DFT results

formula, symmetry, functional, mean Be–neighbor distance (6 nearest neighbors) [Å]
Zn2Sn4CdBeTe8, No. 2, PBEsol, 2.754
ZnBeMg4S4Se2, No. 38, PBEsol, 2.525